Calculated properties

CaSi2 (space group R-3m), interstitial Cl next to a vacancy of Si, vacancy on the 6c Si site whose nearest neighbor is Si at 2.38 Å by DFT (r2SCAN) (remark: not checked against measurements) → E_f − E_f,min for Cl sites, Ca-rich limit bounded by zero native defect formation energy 0.00 eV, E_f − E_f,min for Cl sites, Si-rich limit bounded by zero native defect formation energy 1.42 eV, formation energy relative to the most stable Cl site, at the midpoint of the chemical potential range 0.00 eV
cubic CoSi₂ (space group No. 225), single additional Cl atom, occupying a Co site after displacing its Co atom by RPBE (remark: not checked against measurements; probably only metastable against splitting into two defects) → E_f − E_f,min for Cl sites, Co-rich limit bounded by zero native defect formation energy 0.56 eV, E_f − E_f,min for Cl sites, Si-rich limit bounded by zero native defect formation energy 1.20 eV, formation energy relative to the most stable Cl site, at the midpoint of the chemical potential range 0.75 eV
orthorhombic YSi (space group No. 63), Cl at an interstitial site by DFT (r2SCAN) (remark: not checked against measurements) → E_f − E_f,min for Cl sites, Si-rich limit bounded by zero native defect formation energy 0.68 eV